DFT results

formula & symmetry & case & functional & remark & log10 of the equilibrium concentration of dissolved Ar in atoms per host atom at 100 °C & log10 of the equilibrium concentration of dissolved Ar in atoms per host atom at 400 °C & log10 of the equilibrium concentration of dissolved Ar in atoms per host atom at 800 °C \\
\hline
Pt & Fm-3m & Ar_i center, Ar takes a site of Pt and pushes that atom out, under 1 bar of Ar, if no compound forms & r2SCAN+rVV10 on rescaled r2SCAN geometries & not checked against measurements; run without spin, though r2SCAN would give the crystal moments; the small cell strains the interstitial, raising its energy & -150.9 & -86.3 & -56.3 \\